First-principles data

PBEsol on HSE06 geometries gives a nearest-neighbor Mg_Ga–Mn_Ga pair in wurtzite GaN (charge 0, spin 3/2, about Cs symmetry, nucleus: Ga with 4 N at 1.90 to 2.01 Å, 3.23 Å from the atom with the most spin, mean of 2 alike) a ⁶⁹Ga quadrupole coupling constant of 17.7 MHz and a spin density integrated over the atom's Voronoi cell of 0.013 electrons.